DFT results

Crystal	Symmetry	System	Functional	Remark	E_surf [J/m2]
PdSeS	Pca21	(100) slab, 11.4 Å thick film	PBE	doubtful: it includes the strain energy of another functional's geometry	0.6
CoFe	Cmmm	(010) slab, 16.0 Å thick film	EAM (force field)	-	1.8